Calculated properties

[r2SCAN+rVV10] (101) surface of α-cristobalite SiO2 with a single-silanol density of 4.9 nm⁻², etch step (*O)3SiF + H2O(g) → (*O)2SiF(OH) + *OH (H2O breaking the Si-O back bond; biaxially strained by -4%), lateral cell size: 1.50 nm²: E_HOMO (slab, before reaction, vs. vacuum) = -8.29 eV, pre-reaction lowest unoccupied energy level of the slab with respect to vacuum = -1.46 eV, Δμz per cell (TS − initial surface, z pointing out of the surface) = 0.05 e Å
[rev-vdW-DF2] CH4* → CH3* + H* on Ir(100): r(C···H) of the scissile bond in the transition structure = 1.43 Å, magnitude of the TS imaginary frequency with the slab atoms held fixed = 842 cm-1, net atomic Bader charges summed over the adsorbate in the transition state = 0.04 e, E_ZPE(TS) − E_ZPE(IS) = -0.10 eV